PET-OMAD-S (machine-learned potential) predicts that a (001)-oriented Ag$_{2}$Se surface (space group Pnma) (film 13.8 angstroms in thickness) has a γ$_{surf}$ of 0.3 J m-2.
PBEsol gives L21 ZrCu$_{2}$In a calculated energy band gap of 0.0 eV.
r²SCAN gives a (110)-oriented rock-salt RaO surface (film 16.0 angstroms in thickness) a γ$_{surf}$ of 0.7 J m-2.
LDA+U gives a (100)-oriented CaZrV$_{2}$O$_{8}$ surface (space group I$\bar{4}$m2) (film 3.5 angstroms in thickness) an ionization potential of 7.1 eV.
r²SCAN gives Sb substituting for Si in PtGaSi (space group F-43m) (1 in 8) a lattice constant a of 5.899 Å, an avg. dopant–NN distance (4 neighbors) of 2.652 Å and a volume change per atom of 2.790 %.
r²SCAN gives Mn4Cr3Ru (space group Pmmm) (remark: doubtful) a density of electronic states g(E) within roughly 0.4 eV on either side of the Fermi level of 0.500 states/eV per atom, a DOS spin polarization near E$_{F}$ of 33.93 %, a highest Γ-point phonon frequency of the simulation cell of 266.4 cm⁻¹ and a largest atomic spin magnetic moment of 3.728 Bohr magnetons.
PBEsol gives In$_{8}$Bi$_{4}$Se$_{3}$S (space group C222) (remark: doubtful: the cell and its end members may not have kept one structure) a ΔH$_{mix}$ relative to In$_{2}$BiSe (I41/amd) and In$_{2}$BiS (I41/amd) of 1.350 meV atom⁻¹.
PBEsol predicts that a neutral Pt-on-Mn antisite in MnPtPd2 (space group P4/mmm) (32-atom cell, from the pure elements) has an E$_{f}$ of 1.0 eV.